When Al_Zr-W_Hf in HfO4Zr (space group No. 7) (polar orthorhombic phase, Hf and Zr in alternate (001) planes, charge 0, spin 1/2, about C1 symmetry, nucleus: W with 7 O at 1.91 to 2.25 Å, part of the defect and with the most spin) is calculated with HSE06 (remark: transition-metal guests' couplings missed their lab check; much of the isotropic part may be the PAW potential's error; the PAW potential made test molecules' isotropic parts too large; the orbital term is left out, and may be large; the isotropic part lacks core polarization; in a test radical the isotropic part was over 25% off the all-electron value), the ¹⁸³W hyperfine tensor principal value of smallest magnitude is -122 MHz, the tungsten-183 principal hyperfine parameter (middle by magnitude) is -170 MHz and the ¹⁸³W hyperfine coupling Azz (principal component with the largest absolute value) is -250 MHz.